DFT results

1. diamond cubic Si (space group Fd-3m), Ge on Si's site next to a vacancy of Si, charge +1, spin 1/2, about Cs symmetry, nucleus: Si with 3 Si at 2.34 to 2.37 Å, 3.86 Å from the atom with the most spin, mean of 2 alike: PBEsol on HSE06 geometries (remark: sensitive to the k-mesh) spin-up minus spin-down electron count in the atom's Voronoi cell 0.018 electrons